Calculated properties

Q: What does r2SCAN+rVV10 give for cubic BaS(100)/cubic RbCl(100)?
A: The work of separation is 0.572 J/m², the shortest distance across is 3.23 Å and the interface dipole is 0.650 eV.

Q: What does r2SCAN+rVV10 give for Ta(110) in contact with CaF2(110) (remark: this method failed a lab check: a work of adhesion's change between two substrates)?
A: The work of separation is 0.760 J/m², the work of adhesion (at most twice the metal's surface energy) is 0.765 J/m² and the contact angle is 137 degrees.

Task: estimate the r2SCAN+rVV10 result for Pbcm CaNb2O4(100) on Pm-3m BaSnO3(110), fit 2.
Answer: work of separation 1.91 J/m², shortest distance across 1.79 Å and interface dipole -0.182 eV

Q: What does r2SCAN+rVV10 give for trigonal MgO2H2(0001)/cubic GaP(110)?
A: The work of separation is 0.223 J/m², the shortest distance across is 2.60 Å and the interface dipole is -0.243 eV.

Q: What does r2SCAN+rVV10 give for tetragonal TiAl(101)/hexagonal GaN(11-20) (remark: this method failed a lab check: work of separation)?
A: The work of separation is 2.71 J/m².

Q: What does r2SCAN+rVV10 give for tetragonal Zr2Si(101)/hexagonal GaN(10-10) (remark: this method failed a lab check: work of separation)?
A: The work of separation is 2.68 J/m².

Q: What does r2SCAN+rVV10 give for Ruddlesden-Popper Ba2ZrS4(001)/orthorhombic Sr2SnS4(010)?
A: The work of separation is 0.466 J/m², the shortest distance across is 2.75 Å and the interface dipole is 0.0544 eV.

Task: estimate the r2SCAN+rVV10 result for Fm-3m BaF2(111) on I41/amd CaCrO4(100).
Answer: work of separation 0.667 J/m², shortest distance across 2.16 Å and interface dipole 0.123 eV